First-principles data

r2SCAN + one-dimensional multiphonon theory with HSE06 coupling gives Zr on Hf's site next to interstitial H in monoclinic HfO2 [P21/c] (net spin 1 μB at charge 0 and 0 μB at charge -1, in a metastable form at charge -1) (remark: one charge is never the lowest (negative U); one charge would lose its carrier to a band; near or past the s-wave limit, so it only shows fast capture; such values missed their lab check badly, and real capture can be far faster) an electron capture cross section by direct multiphonon emission at 300 K for the defect in charge state 0 of 4.6e-17 cm².